Calculated properties

HSE06 on r²SCAN geometries run on amorphous oxide with a metal composition of In:Ga:Zn = 1:3:6, O atom (bonded to 1 Ga and 2 Zn; 2.77 Å from the defect) at an O vacancy (charge +2; the missing O was bonded to 1 Ga and 2 Zn; nearest metals Zn at 2.3 Å, Zn at 2.4 Å, Ga at 2.5 Å, Zn at 2.9 Å and Ga at 3.0 Å) (remark: such values missed their lab check; a learned potential made the glass) finished: oxygen-17 quadrupolar coupling C_Q = 5.27 MHz
transition-state theory on RPBE with PBEsol's prefactor run on Cu monomer at a close-packed step on Pd(100) (remark: the same calculation in r2SCAN+rVV10 missed its lab check on barriers; the slab's magnetism may be an artefact) finished: terrace hopping rate per path at 25 °C = 190 s⁻¹, terrace hopping rate per path at 100 °C = 22000 s⁻¹, terrace hopping rate per path at 250 °C = 5.1e+06 s⁻¹, terrace hopping rate per path at 400 °C = 1e+08 s⁻¹
DFT (r2SCAN) run on Ni at the Cu Σ11 (332) symmetric tilt GB with [1-10] tilt axis (fcc), solute swapped for a Cu atom 3.6 Å from the plane of the boundary, one per 1.20 nm² of boundary area (remark: this method missed its lab check) finished: solute segregation energy, referenced to a substitutional site in bulk Cu (negative values favour segregation) = 0.06 eV
hybrid DFT (HSE06) run on 3C-GaP, Pd in an interstitial position (remark: a lower state may be missing; a further charge may be stable; a charge may not be stable; this method missed its lab check) finished: highest thermodynamically stable charge state = 1 e, lowest stable defect charge state = 0.00 e
r²SCAN+rVV10 run on a shorted capacitor of polar (Pca21) ZrO2 (001) between Mo(110) electrodes, 8 cation planes thick, bcc Mo strained to fit the film, abrupt single-domain model, polarization counted from cubic fluorite, with 1/2 F added for each outermost cation at its top interface, polarized toward the top interface, at the interface that the polarization points away from (remark: not checked against measurements) finished: interfacial O–Mo contact density (O in the film, Mo in the electrode) = 18.8 per nm², smallest interatomic separation between film-side O and electrode-side Mo = 2.06 Å, average O(film)–Mo(electrode) contact distance = 2.18 Å, interfacial Zr–Mo contact density (Zr in the film, Mo in the electrode) = 26.3 per nm², smallest interatomic separation between film-side Zr and electrode-side Mo = 2.93 Å, average Zr(film)–Mo(electrode) contact distance = 3.41 Å
LAK on r²SCAN geometries run on amorphous-phase Ga2O3, Ga atom (bonded to 4 O at 1.82 to 1.88 Å), quenched structure 8, no defects (remark: such values missed their lab check; a learned potential made the glass) finished: ⁷¹Ga quadrupole coupling C_Q (eQV_zz/h) = 11.7 MHz
DFT (PBEsol) run on otherwise H-passivated (110) surface of Ge, band of the Ge-H stretch of GeH bonded to three Ge (2 modes per cell) at the reacting site after the step B2H6(g) → BH3* + BH3(g) (at two bonded surface atoms (bare Ge and bare Ge)), slab model with a cell area of 1.4 nm² (remark: the product may have lower forms) finished: average length of the stretching bonds = 1.551 Å
r²SCAN+rVV10 run on uncovered (0001) face of ruthenium, N atom (bonded to H, C and Si; one of 2 alike) of intact adsorbed SiH2(NHtBu)2, adsorbed at an areal density of 0.63/nm² (remark: at best metastable, as a reacted form is lower) finished: N–H bond length = 1.01 Å, N–C bond length = 1.46 Å, N–Si bond length = 1.72 Å, vertical position with respect to the top non-H surface atom prior to adsorption = 3.9 Å
DFT (r2SCAN) run on heavily doped AlSb (F-43m) with 1.56% substitution of Al by Mg ([Mg] = 2.7×10²⁰ cm⁻³), periodic dopant array, charge state q = 0, cell fixed to the undoped r2SCAN+rVV10 lattice, no SOC (remark: the same calculation in HSE06 missed its lab check) finished: calculated change in Eg on adding as many holes to the undoped host in jellium = 0.009 eV, hole optical effective mass (undoped host, same hole concentration, jellium background) = 0.401 mₑ, unscreened plasma frequency ħω_p (undoped host, same hole density, compensating jellium) = 0.959 eV
PW6B95-D3(BJ)//ωB97X-D3(BJ) run on reactant complex of the gas-phase ligand exchange Cu(dmap)2 + Al(CH3)2Cl → Cu(dmap)Cl + Al(dmap)(CH3)2, doublet; dmap: 1-dimethylamino-2-propoxide (remark: not checked against measurements) finished: enthalpy at 298 K with respect to the infinitely separated reactants = -195.2 kJ mol⁻¹
r²SCAN+rVV10 run on single Cs atom on Se-deficient freestanding monolayer GaSe, one Se atom removed from the top surface, activated state for permeation through the membrane finished: z (mid-plane of the sheet = 0) = -2.81 Å, Bader charge of Cs = 0.74 e, local magnetic moment on the Cs atom from Hirshfeld partitioning = 0.04 μ_B, total magnetic moment = 1 μ_B, d_min(Cs–Se) = 3.04 Å, d_min(Cs–Ga) = 3.79 Å
DFT (r2SCAN) run on amorphous oxide with a metal composition of In:Ga:Zn = 1:4:1, In atom (bonded to 5 O; 3.49 Å from the defect) at interstitial H (charge -1; as H on metal; nearest metals Zn at 1.7 Å, Zn at 1.7 Å, Ga at 2.6 Å, Ga at 3.1 Å and In at 3.3 Å) (remark: such values missed their lab check, which had only other elements; a learned potential made the glass; usually not the lowest form at this charge) finished: indium-115 quadrupolar coupling C_Q = 376 MHz, electric field gradient asymmetry parameter = 0.41